Calculations on a chromium atom occupying an indium lattice site in bixbyite In₂O₃ in Ia-3 (charge +2, spin 1/2, on the In site with 6 O at a mean 2.19 Å, about C2 symmetry, nucleus: In with 6 O at 2.16 to 2.33 Å, 3.73 Å from the atom with the most spin, mean of 2 alike) with DD-PBE0 on HSE06 geometries (remark: the isotropic part lacks core polarization) yield an A_iso(¹¹⁵In) of 14.6 MHz and an axial hyperfine parameter b for indium-115 (with A∥ = a + 2b) of 0.67 MHz.
With HSE06, we obtain for a defect pair of an indium monovacancy and a silicon atom occupying an indium lattice site in zinc-blende InP (charge -1, spin 1/2, about C1 symmetry, nucleus: In with 4 P at 2.55 to 2.57 Å, 2.56 Å from the atom with the most spin) (remark: the isotropic part lacks core polarization) an A_iso(¹¹⁵In) of -93.6 MHz and an axial hyperfine parameter b for indium-115 (with A∥ = a + 2b) of -2.19 MHz.